tetragonal Cr4C5 (I4/m, no. 87) by r2SCAN meta-GGA → density 5.657 g/cm³, mean distance to the nearest neighbour 1.939 Å, lattice constant a 6.277 Å, lattice constant c 3.995 Å, mean distance from the Cr site to its 6 nearest neighbours 1.997 Å
trigonal SrLaAg2P2 (P-3m1, no. 164) by r2SCAN meta-GGA (remark: without LO-TO splitting) → highest zone-center phonon frequency 261 cm-1
HgZnSe2 (I-42d), at 4.5 GPa by r2SCAN meta-GGA (remark: without LO-TO splitting) → highest zone-center phonon frequency 246 cm-1
W2V2SSe7 (P3m1) by rVV10 → bulk modulus 48 GPa